Computed values

According to DD-PBE0 on HSE06 geometries, Zn on Si's site in 3C-SiC (F-43m) (3C polytype, charge +1, spin 3/2, about Td symmetry, nucleus: Si with 4 C at 1.88 to 1.89 Å, 4.64 Å from the atom with the most spin, mean of 12 alike) has a local spin population from Voronoi analysis of 0.004 electrons.
According to r2SCAN on HSE06 geometries, a lutetium-for-hafnium substitution next to an oxygen vacancy (Lu_Hf–V_O) in m-hafnium(IV) oxide (charge 0, spin 1/2, on the O site with 3 Hf at a mean 2.08 Å, about C1 symmetry, nucleus: Hf with 6 O at 2.04 to 2.23 Å, 3.44 Å from the atom with the most spin) has a local spin population from Voronoi analysis of 0.205 electrons.